{"formula": "Ca2Pb3O8", "sg": "C2/m, monoclinic", "xc": "hybrid DFT (HSE06)", "computed band gap [eV]": 2.39}
{"formula": "MgHfS3", "sg": "R-3, rhombohedral", "xc": "DFT (r2SCAN)", "density [g/cm³]": 4.77, "energy above competing phases [meV/atom]": 33, "cohesive energy [eV/atom]": 5.11}